{"formula": "Na4H2O2BrCl", "sg": "Pm", "xc": "r2SCAN+D4", "average high-frequency dielectric constant": 2.459, "directionally averaged long-wavelength refractive index": 1.568}